the first intermediate in the aqueous cleavage of the Si-Si bond of SiH(OH)-SiH2 in the ring SiH(OH)(SiH2)5 (a cluster model of amorphous silicon) by HF, 3 further explicit waters, etchant at 1 mol/L, associative path; at this point: adduct by B3LYP-D4/C-PCM → length of the Si–Si bond to the leaving group 2.352 Å, silicon–fluorine distance in the new bond 1.801 Å, new bond–leaving group bond angle 90 °